Simulation summary

r²SCAN+rVV10 gives the etch step (*O)(*Si)(*SiH)SiH + H2O2(g) → (*Si)(*SiH)SiH(OH) + *OOH (H2O2 breaking the Si-O back bond; O inserted in one of its back bonds) on Si(100)-(2×1), with one H on each dimer atom (1.18 nm² cell) a bond length d_Si–O in the product for the bond formed in the reaction of 1.69 Å and a length of the new O-O bond in the product of 1.48 Å. r²SCAN+rVV10 predicts that the reaction O-SiH2I* + H2O → O-SiH2(OH)* + HI (co-reactant's ligand exchange; following O-H* + SiH2I2 → O-SiH2I* + HI; the grafted Si is bonded to one O of the surface) on amorphous SiO2 surface with an OH density of 4.1 nm⁻² (1.45 nm² surface cell) (remark: one patch of a glass that a learned potential made) has a d_Si-O (new bond, final state) of 1.64 Å and a d_H-O (new bond, final state) of 0.98 Å.